{"compound": "AgInSeTe", "space_group": "I2_12_12_1", "method": "r2SCAN+rVV10", "modulus of elasticity in shear [GPa]": 13, "elastic modulus [GPa]": 35}
{"compound": "HfN3Y2", "space_group": "Immm", "method": "r2SCAN meta-GGA", "modulus of elasticity in shear [GPa]": 152, "elastic modulus [GPa]": 364}
{"compound": "BiSc3Te2", "space_group": "Immm", "method": "r2SCAN+D4", "modulus of elasticity in shear [GPa]": 36, "elastic modulus [GPa]": 93}
{"compound": "CsCuO", "space_group": "Cmcm", "method": "r2SCAN+U", "modulus of elasticity in shear [GPa]": 7, "elastic modulus [GPa]": 20}
{"compound": "BeCrLa3S7", "space_group": "P6_3", "method": "r2SCAN meta-GGA", "modulus of elasticity in shear [GPa]": 32, "elastic modulus [GPa]": 82}
{"compound": "Ga2GeN4Zn", "space_group": "I-42m", "method": "r2SCAN+rVV10", "modulus of elasticity in shear [GPa]": 107, "elastic modulus [GPa]": 273}
{"compound": "SeSnY2", "space_group": "I4_1/amd", "method": "r2SCAN+rVV10", "modulus of elasticity in shear [GPa]": 42, "elastic modulus [GPa]": 104}
{"compound": "ScZr3", "space_group": "Pm-3m", "method": "DFT (PBEsol)", "modulus of elasticity in shear [GPa]": 37, "elastic modulus [GPa]": 97}
{"compound": "CaPb3", "space_group": "Pm-3m", "method": "r2SCAN meta-GGA", "modulus of elasticity in shear [GPa]": 19, "elastic modulus [GPa]": 51}
{"compound": "BaMnTeO6", "space_group": "P-31c", "method": "r2SCAN meta-GGA", "modulus of elasticity in shear [GPa]": 47, "elastic modulus [GPa]": 122}
{"compound": "Ca5SbSi2", "space_group": "I4/mcm", "method": "r2SCAN meta-GGA", "modulus of elasticity in shear [GPa]": 34, "elastic modulus [GPa]": 81}
{"compound": "orthorhombic MnCoSi", "space_group": "Pnma", "method": "r2SCAN meta-GGA", "modulus of elasticity in shear [GPa]": 93, "elastic modulus [GPa]": 236}
{"compound": "Cs2NaInBi2", "space_group": "Ibam", "method": "r2SCAN+rVV10", "modulus of elasticity in shear [GPa]": 8, "elastic modulus [GPa]": 20}
{"compound": "AgMg4Pt2", "space_group": "R-3m", "method": "r2SCAN meta-GGA", "modulus of elasticity in shear [GPa]": 35, "elastic modulus [GPa]": 93}
{"compound": "BaCaCoN2", "space_group": "C2/m", "method": "r2SCAN meta-GGA", "modulus of elasticity in shear [GPa]": 25, "elastic modulus [GPa]": 65}
{"compound": "orthorhombic distrontium silicide", "method": "r2SCAN+rVV10", "modulus of elasticity in shear [GPa]": 19, "elastic modulus [GPa]": 48}
{"compound": "AlCeNi2", "space_group": "P6_3/mmc", "method": "r2SCAN meta-GGA", "modulus of elasticity in shear [GPa]": 43, "elastic modulus [GPa]": 114}
{"compound": "Ba4O6Ti", "space_group": "R-3c", "method": "r2SCAN meta-GGA", "modulus of elasticity in shear [GPa]": 42, "elastic modulus [GPa]": 108}
{"compound": "AgGaSe4Sn", "space_group": "I-4", "method": "r2SCAN meta-GGA", "modulus of elasticity in shear [GPa]": 15, "elastic modulus [GPa]": 40}
{"compound": "CaO6Si2V", "space_group": "C2/c", "method": "r2SCAN+U", "modulus of elasticity in shear [GPa]": 65, "elastic modulus [GPa]": 164}
{"compound": "orthorhombic CaGe2O5", "method": "r2SCAN meta-GGA", "modulus of elasticity in shear [GPa]": 92, "elastic modulus [GPa]": 234}
{"compound": "GePd2Sm", "space_group": "Pnma", "method": "r2SCAN meta-GGA", "modulus of elasticity in shear [GPa]": 40, "elastic modulus [GPa]": 109}
{"compound": "MoNi3", "space_group": "Pmmn", "method": "r2SCAN meta-GGA", "modulus of elasticity in shear [GPa]": 98, "elastic modulus [GPa]": 262}
{"compound": "SnTe5", "space_group": "P2/m", "method": "r2SCAN+rVV10", "modulus of elasticity in shear [GPa]": 12, "elastic modulus [GPa]": 33}
{"compound": "Pd3RhSb8", "space_group": "P2/m", "method": "r2SCAN+rVV10", "modulus of elasticity in shear [GPa]": 40, "elastic modulus [GPa]": 107}
{"compound": "HgY", "space_group": "Pm-3m", "method": "r2SCAN meta-GGA", "modulus of elasticity in shear [GPa]": 31, "elastic modulus [GPa]": 82}
{"compound": "MnP-type MoAs", "space_group": "Pnma", "method": "DFT (PBEsol)", "modulus of elasticity in shear [GPa]": 92, "elastic modulus [GPa]": 237}
{"compound": "BaLaSn", "space_group": "I4/mmm", "method": "DFT (PBEsol)", "modulus of elasticity in shear [GPa]": 17, "elastic modulus [GPa]": 43}
{"compound": "ordered In0.25Ga0.75Te", "space_group": "P6_3mc", "method": "r2SCAN+rVV10", "modulus of elasticity in shear [GPa]": 16, "elastic modulus [GPa]": 40}
{"compound": "Al5As3S3", "space_group": "Cm", "method": "r2SCAN meta-GGA", "modulus of elasticity in shear [GPa]": 34, "elastic modulus [GPa]": 84}
{"compound": "BS4Sc5", "space_group": "I4/m", "method": "r2SCAN meta-GGA", "modulus of elasticity in shear [GPa]": 74, "elastic modulus [GPa]": 179}
{"compound": "BRh3Zn", "space_group": "Pm-3m", "method": "r2SCAN meta-GGA", "modulus of elasticity in shear [GPa]": 98.3, "elastic modulus [GPa]": 255}